Calculated properties

Within transition-state theory on r²SCAN+rVV10, one H2O molecule in glassy SiO2 (in the ring of 11 Si and 11 O forming one cell's limiting constriction, whose centre lies 2.18 Å from the nearest atom of the undistorted network, shortest contact 1.71 Å for H···O) (remark: this method missed its lab check on average over such films; a learned potential made the glass; a lower path may be missing; the top is approximate, as no saddle converged; uncertain by an order of magnitude or more; a real film may be far more permeable) is found to have a log10 of that cell's dilute-gas permeability in mol/(m s Pa) at 200 °C of -17.3, a log10 of that cell's dilute-gas permeability in mol/(m s Pa) at 400 °C of -16.5 and a log10 of that cell's dilute-gas permeability in mol/(m s Pa) at 900 °C of -15.5.
Within transition-state theory on rev-vdW-DF2 on r²SCAN+rVV10 geometries, one N2 molecule in Si27C18O45H54 model of porous organosilicate glass (SiCOH) with two methyls for every three silicon atoms (remark: not checked against measurements; the glass is a bond-switching model; may be far too high, as there is hardly a barrier; uncertain by an order of magnitude or more; a real film may be far more permeable; in some cells a lower path may be missing, or the top is approximate, as no saddle converged, or what the saddle joins is unconfirmed) is found to have a log10 permeability in mol/(m s Pa) at 25 °C (dilute-gas limit, median of 5 cells) of -11.5, a log10 permeability in mol/(m s Pa) at 200 °C (dilute-gas limit, median of 5 cells) of -12.0 and a log10 permeability in mol/(m s Pa) at 400 °C (dilute-gas limit, median of 5 cells) of -12.2.
One HF molecule in fluorosilicate glass (SiOF) with 7% F (modelled as Si36F8O68) was studied in transition-state theory on r²SCAN on r²SCAN+rVV10 geometries (remark: not checked against measurements; the glass is a bond-switching model; uncertain by an order of magnitude or more; a real film may be far more permeable; in some cells the gas only turns or shifts at the saddle), where its log10 permeability in mol/(m s Pa) at 200 °C (dilute-gas limit, median of 5 cells) equals -15.6, its log10 permeability in mol/(m s Pa) at 400 °C (dilute-gas limit, median of 5 cells) equals -15.4 and its log10 permeability in mol/(m s Pa) at 900 °C (dilute-gas limit, median of 5 cells) equals -15.0.
Within transition-state theory on r²SCAN on r²SCAN+rVV10 geometries, one He atom in organosilicate glass (SiCOH) with 25% of the bridging O atoms replaced by CH2 (Si32C16O48H32 supercell) (remark: not checked against measurements; the glass is a bond-switching model; uncertain by an order of magnitude or more; a real film may be far more permeable) is found to have a log10 permeability in mol/(m s Pa) at 25 °C (dilute-gas limit, median of 5 cells) of -17.0, a log10 permeability in mol/(m s Pa) at 200 °C (dilute-gas limit, median of 5 cells) of -15.4 and a log10 permeability in mol/(m s Pa) at 400 °C (dilute-gas limit, median of 5 cells) of -14.5.
One CO2 molecule in amorphous silicon oxycarbide with 9% C and no H (modelled as Si42C10O64) (at one cell's bottleneck, in a ring of 10 Si, 1 C and 9 O atoms, centred 2.43 Å from the nearest atom of the undisturbed glass, closest contact C to O 2.52 Å) was studied in transition-state theory on r²SCAN+rVV10 (remark: not checked against measurements; the glass is a bond-switching model; may hold only below about 10^3 Pa; for the intact gas, which may also react with the glass; uncertain by an order of magnitude or more; a real film may be far more permeable), where its log10 of that cell's dilute-gas permeability in mol/(m s Pa) at 25 °C equals -22.3.
One H2 molecule in amorphous SiOCN containing 11 atomic percent hydrogen (modeled as Si40O40N18C10H14) (at the bottleneck of one simulation cell, within a ring of 7 Si, 2 N and 5 O, centered 1.76 Å from the nearest atom of the unperturbed glass, shortest contact H···O 2.10 Å) was studied in transition-state theory on r²SCAN+rVV10 (remark: not checked against measurements; the glass is a bond-switching model; uncertain by an order of magnitude or more; a real film may be far more permeable), where its log10 of that cell's dilute-gas permeability in mol/(m s Pa) at 25 °C equals -31.0, its log10 of that cell's dilute-gas permeability in mol/(m s Pa) at 200 °C equals -24.4 and its log10 of that cell's dilute-gas permeability in mol/(m s Pa) at 400 °C equals -21.0.
One Cl2 molecule in glassy Si4O5N2 was studied in transition-state theory on PBE0-D3(BJ) on r²SCAN+rVV10 geometries (remark: not checked against measurements; a learned potential made the glass; for the intact gas, which may also react with the glass; uncertain by an order of magnitude or more; a real film may be far more permeable), where its log10 permeability in mol/(m s Pa) at 25 °C (dilute-gas limit, median of 5 cells) equals -60.9, its log10 permeability in mol/(m s Pa) at 200 °C (dilute-gas limit, median of 5 cells) equals -44.5, its log10 permeability in mol/(m s Pa) at 400 °C (dilute-gas limit, median of 5 cells) equals -36.1 and its log10 permeability in mol/(m s Pa) at 900 °C (dilute-gas limit, median of 5 cells) equals -27.6.